- CuAgBr2 (space group P-4m2), V_{Ag}^{0}, 32-atom host supercell: DFT (r2SCAN) calculated largest Eg near the Fermi energy 1.115 eV, calculated ε(lowest unoccupied) − ε(highest occupied) 0.000 eV